* GeTiO4 (space group Cmmm, no. 65): GW (G0W0@PBE) calculated direct band gap 2.629 eV
* Y2La4O9 (space group R3, no. 146), +1% (0001) biaxial strain: PBEsol strain along the (0001) plane normal -1.227 %
* VNb2TaO10 (space group Pm, no. 6): PBEsol electron band mass 1.74 m0
* CdHgSe2 (space group R3m): PBEsol cell volume per atom 28.6 Å³/atom
* TiHfSrBaO6 (space group Pmm2, no. 25): HSEsol calculated bandgap 3.99 eV
* Hf2SrPbO6 (space group Fm-3m, no. 225): SevenNet-0 (machine-learned potential) bulk modulus 167 GPa
* monoclinic HfO2 (space group P21/c), +3% uniaxial strain along [100], other dimensions held: PBE strain energy E_s 10.66 meV atom⁻¹, σ (uniaxial, tension positive) 9.835 GPa
* Mo3WS8 (space group Imm2), +1.5% uniaxial strain along [100], other dimensions held: PBE+D3(BJ) calculated direct band gap 1.488 eV
* alpha′-InAg3, +3% [001] uniaxial strain: rVV10 calculated bandgap 0.00 eV
* MoVN2 (space group P-3m1, no. 164), +3% (0001) biaxial strain, out-of-plane dimension fixed: PBEsol calculated bandgap 0.00 eV
* GeSiAs2O (space group Cc), -3.6% biaxial strain in the (100) plane: HSE06@PBE (remark: doubtful: the step to a band edge, which was taken from another method's bands, may not hold here) calculated direct band gap 1.369 eV
* In4PAsSb2 (space group I-4, no. 82), +1.5% (001) biaxial strain: PET-OMat-S (machine-learned potential) strain energy E_s 2.671 meV atom⁻¹, half-trace of the in-plane stress tensor (compression negative) 0.871 GPa